First-principles data

PBE+D3(BJ) run on NiPtTe₄ (C2/m) finished: average distance d_avg from Ni to the 6 nearest atoms = 2.603 Å, average distance d_avg from Pt to the 6 nearest atoms = 2.687 Å
DFT (r2SCAN) run on Pt₆NiIrSi₈ (Cm) finished: average distance d_avg from Ni to the 6 nearest atoms = 2.436 Å, average distance d_avg from Ir to the 6 nearest atoms = 2.449 Å